Simulation summary

With PBE+U, we obtain for hexagonal La4CdOS6 (P63mc) (remark: doubtful) a mh* (harmonic average over directions) of 0.893 m₀. Calculations on AgPAsI (Pmm2) with PBEsol yield a cell length a of 3.450 angstrom, a lattice parameter b of 4.371 angstrom, a unit-cell edge length c of 6.086 angstrom, a ρ of 6.163 g/cm3 and an average nearest-neighbour interatomic distance of 2.556 angstrom. Calculations on CsSnI2Br (Imma) (Imma order) with SevenNet-0+D3(BJ) (machine-learned potential) yield an incompressibility of 18 GPa. With PBEsol, we obtain for an ultrathin sheet of HfSe2 (hafnium diselenide) (cell parameters taken from HfS2) an average nearest-neighbour interatomic distance of 2.633 angstrom, a vertical height h between the lowest and highest atoms of 3.245 angstrom and a mean distance d_avg of the 3 nearest atoms from the Se site of 2.633 angstrom.